{"formula": "gaseous CFCl3", "case": "name: trichlorofluoromethane", "xc": "ωB97M-V//ωB97X-D3(BJ)", "vertical ionization energy [eV]": 11.66}
{"formula": "gaseous GaCpCl2", "case": "name: dichloro(cyclopentadienyl)gallium", "xc": "r²SCAN-D4//ωB97X-D3(BJ)", "remark": "not checked against measurements", "vertical ionization energy [eV]": 9.07, "IE_ad (rearranged cation structure) [eV]": 8.39, "electron affinity (adiabatic, anion rearranged) [eV]": 1.56, "E(neutral) − E(anion) at the rearranged anion geometry [eV]": 3.01}
{"formula": "gaseous IrH(CO)2", "case": "name: dicarbonylhydridoiridium", "xc": "B2GP-PLYP-D3(BJ)//ωB97X-D3(BJ)", "remark": "not checked against measurements", "vertical ionization energy [eV]": 8.69, "AIE [eV]": 8.33, "EA_v [eV]": 1.31, "adiabatic EA [eV]": 1.78, "first VDE of the corresponding monoanion [eV]": 2.27}
{"formula": "gaseous Ni(CO)3(thf)", "case": "name: tricarbonyl(tetrahydrofuran)nickel", "xc": "ωB97M-V//ωB97X-D3(BJ)", "remark": "not checked against measurements; the double hybrid and the other functionals disagree", "vertical ionization energy [eV]": 7.26, "AIE [eV]": 6.47}
{"formula": "gaseous CrOF3", "case": "name: trifluorooxochromium", "xc": "r²SCAN-D4//ωB97X-D3(BJ)", "remark": "not checked against measurements; the double hybrid and the other functionals disagree", "vertical ionization energy [eV]": 11.07, "AIE [eV]": 10.77, "EA_v [eV]": 2.66, "adiabatic EA [eV]": 3.36, "first VDE of the corresponding monoanion [eV]": 3.83}
{"formula": "gaseous Ta(OEt)5", "case": "name: pentaethoxotantalum", "xc": "ωB97M-V//ωB97X-D3(BJ)", "remark": "not checked against measurements", "vertical ionization energy [eV]": 9.51, "AIE [eV]": 8.05}
{"formula": "gaseous dmp", "case": "name: 3-dimethylaminopropyl radical", "xc": "CCSD(T)//ωB97X-D3(BJ)", "remark": "not checked against measurements", "vertical ionization energy [eV]": 8.09, "IE_ad (rearranged cation structure) [eV]": 4.92, "first VDE of the corresponding monoanion [eV]": 0.48}
{"formula": "gaseous SnH2(NMe3)", "case": "name: dihydrido(trimethylamine)tin", "xc": "PBE0-D3(BJ)//ωB97X-D3(BJ)", "remark": "not checked against measurements", "vertical ionization energy [eV]": 7.37, "AIE [eV]": 6.92, "adiabatic electron affinity (AEA) with the anion as a loose complex of fragments [eV]": 0.38, "vertical electron detachment energy of the weakly bound anionic fragment complex [eV]": 1.37}
{"formula": "gaseous ZnMe(OAc)", "case": "name: (acetato)(methyl)zinc", "xc": "PBE0-D3(BJ)//ωB97X-D3(BJ)", "remark": "not checked against measurements", "vertical ionization energy [eV]": 9.98, "AIE [eV]": 9.47}
{"formula": "gaseous Sr(OH)", "case": "name: hydroxostrontium", "xc": "ωB97M-V//ωB97X-D3(BJ)", "remark": "not checked against measurements", "vertical ionization energy [eV]": 5.06, "AIE [eV]": 5.00, "EA_v [eV]": 0.75, "adiabatic EA [eV]": 0.78, "first VDE of the corresponding monoanion [eV]": 0.80}
{"formula": "gaseous InF(OH)", "case": "name: fluoro(hydroxo)indium", "xc": "r²SCAN-D4//ωB97X-D3(BJ)", "remark": "not checked against measurements", "vertical ionization energy [eV]": 9.34, "AIE [eV]": 8.42, "EA_v [eV]": 2.16, "adiabatic EA [eV]": 2.66, "first VDE of the corresponding monoanion [eV]": 2.96}
{"formula": "gaseous CoCp2", "case": "name: bis(cyclopentadienyl)cobalt", "xc": "r²SCAN-D4//ωB97X-D3(BJ)", "remark": "the double hybrid and the other functionals disagree; a ground state's spin is unsure", "vertical ionization energy [eV]": 5.44, "AIE [eV]": 5.25}
{"formula": "gaseous MoF2Cl", "case": "name: chlorodifluoromolybdenum", "xc": "r²SCAN-D4//ωB97X-D3(BJ)", "remark": "not checked against measurements", "vertical ionization energy [eV]": 9.36, "AIE [eV]": 9.04, "EA_v [eV]": 1.07, "adiabatic EA [eV]": 1.61, "first VDE of the corresponding monoanion [eV]": 2.55}
{"formula": "gaseous SiHMe2", "case": "name: hydridodimethylsilicon", "xc": "ωB97M-V//ωB97X-D3(BJ)", "remark": "not checked against measurements", "vertical ionization energy [eV]": 7.53, "AIE [eV]": 6.56, "EA_v [eV]": 0.39, "first VDE of the corresponding monoanion [eV]": 1.50}
{"formula": "gaseous Mn(allyl)", "case": "name: (allyl)manganese", "xc": "PBE0-D3(BJ)//ωB97X-D3(BJ)", "remark": "not checked against measurements", "vertical ionization energy [eV]": 6.93, "AIE [eV]": 6.71, "EA_v [eV]": 0.48, "adiabatic EA [eV]": 0.57, "first VDE of the corresponding monoanion [eV]": 0.93}
{"formula": "gaseous AlMe(nPr)", "case": "name: methyl(propyl)aluminium", "xc": "B2GP-PLYP-D3(BJ)//ωB97X-D3(BJ)", "remark": "not checked against measurements", "vertical ionization energy [eV]": 6.76, "EA_v [eV]": 0.48, "adiabatic EA [eV]": 0.89, "first VDE of the corresponding monoanion [eV]": 1.11}
{"formula": "gaseous Sc(OMe)3", "case": "name: trimethoxoscandium", "xc": "PBE0-D3(BJ)//ωB97X-D3(BJ)", "remark": "not checked against measurements", "vertical ionization energy [eV]": 8.85, "AIE [eV]": 8.73, "adiabatic EA [eV]": 0.34, "first VDE of the corresponding monoanion [eV]": 0.54}
{"formula": "gaseous B(NCO)3", "case": "name: tris(isocyanato)borane", "xc": "PBE0-D3(BJ)//ωB97X-D3(BJ)", "remark": "not checked against measurements; an electronic state is unsure", "vertical ionization energy [eV]": 11.08}
{"formula": "gaseous SrCp2", "case": "name: bis(cyclopentadienyl)strontium", "xc": "PBE0-D3(BJ)//ωB97X-D3(BJ)", "remark": "not checked against measurements", "vertical ionization energy [eV]": 7.54, "AIE [eV]": 7.28, "adiabatic EA [eV]": 0.36, "first VDE of the corresponding monoanion [eV]": 0.48}
{"formula": "gaseous Mo(CNMe)", "case": "name: (methyl isocyanide)molybdenum", "xc": "CCSD(T)//ωB97X-D3(BJ)", "remark": "a ground state's spin is unsure", "vertical ionization energy [eV]": 6.41}
{"formula": "gaseous i-C3F7OCH3", "case": "name: heptafluoroisopropyl methyl ether", "xc": "ωB97M-V//ωB97X-D3(BJ)", "vertical ionization energy [eV]": 11.78, "AIE [eV]": 10.86}
{"formula": "gaseous InCl2", "case": "name: indium dichloride", "xc": "B2GP-PLYP-D3(BJ)//ωB97X-D3(BJ)", "remark": "not checked against measurements", "vertical ionization energy [eV]": 9.12, "AIE [eV]": 8.13, "EA_v [eV]": 2.74, "adiabatic EA [eV]": 3.34, "first VDE of the corresponding monoanion [eV]": 3.76}
{"formula": "gaseous Zr(OtBu)2", "case": "name: bis(tert-butoxo)zirconium", "xc": "ωB97M-V//ωB97X-D3(BJ)", "remark": "not checked against measurements; spin-contaminated", "vertical ionization energy [eV]": 5.72, "AIE [eV]": 5.53, "EA_v [eV]": 0.24, "adiabatic EA [eV]": 0.68}
{"formula": "gaseous GeI3", "case": "name: triiodogermyl radical", "xc": "r²SCAN-D4//ωB97X-D3(BJ)", "remark": "not checked against measurements", "vertical ionization energy [eV]": 8.22, "AIE [eV]": 7.67, "adiabatic EA [eV]": 3.63}
{"formula": "gaseous ZnCl(NEt2)", "case": "name: chloro(diethylamido)zinc", "xc": "r²SCAN-D4//ωB97X-D3(BJ)", "remark": "not checked against measurements", "vertical ionization energy [eV]": 7.67, "AIE [eV]": 7.49, "adiabatic EA [eV]": 0.51, "first VDE of the corresponding monoanion [eV]": 1.86}
{"formula": "gaseous AlH(tBu)", "case": "name: (tert-butyl)hydridoaluminium", "xc": "PBE0-D3(BJ)//ωB97X-D3(BJ)", "remark": "not checked against measurements", "vertical ionization energy [eV]": 7.09, "EA_v [eV]": 0.65, "adiabatic EA [eV]": 1.01, "first VDE of the corresponding monoanion [eV]": 1.24}
{"formula": "gaseous SiF3(Me-amd)", "case": "name: (N,N'-dimethylacetamidinato)trifluorosilane", "xc": "B2GP-PLYP-D3(BJ)//ωB97X-D3(BJ)", "remark": "not checked against measurements", "vertical ionization energy [eV]": 8.94, "AIE [eV]": 8.56}
{"formula": "gaseous B2(OH)4", "case": "name: tetrahydroxydiboron", "xc": "CCSD(T)//ωB97X-D3(BJ)", "vertical ionization energy [eV]": 11.04}
{"formula": "gaseous Pt(PF3)4", "case": "name: tetrakis(trifluorophosphine)platinum", "xc": "ωB97M-V//ωB97X-D3(BJ)", "remark": "not checked against measurements", "vertical ionization energy [eV]": 9.73, "AIE [eV]": 8.60, "adiabatic EA [eV]": 0.59, "first VDE of the corresponding monoanion [eV]": 3.20}
{"formula": "gaseous Mo(CO)5", "case": "name: pentacarbonylmolybdenum", "xc": "r²SCAN-D4//ωB97X-D3(BJ)", "vertical ionization energy [eV]": 8.64, "AIE [eV]": 8.49}
{"formula": "gaseous SiCl2(SMe)", "case": "name: dichloro(methanethiolato)silicon", "xc": "ωB97M-V//ωB97X-D3(BJ)", "remark": "not checked against measurements", "vertical ionization energy [eV]": 8.18, "AIE [eV]": 7.01, "EA_v [eV]": 1.69, "adiabatic EA [eV]": 2.72, "first VDE of the corresponding monoanion [eV]": 3.49}
{"formula": "gaseous YF3", "case": "name: yttrium trifluoride", "xc": "r²SCAN-D4//ωB97X-D3(BJ)", "remark": "not checked against measurements", "vertical ionization energy [eV]": 12.29, "EA_v [eV]": 0.89, "adiabatic EA [eV]": 1.06, "first VDE of the corresponding monoanion [eV]": 1.26}